DFT results

Within vdW-DF-cx, Ba₂Ir₂S₃O (Pm) (remark: doubtful: the cell and its end members may not have kept one structure) is found to have a formation energy referenced to the Cmcm phases of BaIrO₂ and BaIrS₂ of 70.66 meV/atom.
Within mBEEF, Ba₂Ir₂SO₃ (Pm) (remark: doubtful: it includes the strain energy of another functional's geometry) is found to have a formation energy referenced to the Cmcm phases of BaIrO₂ and BaIrS₂ of 76.53 meV/atom.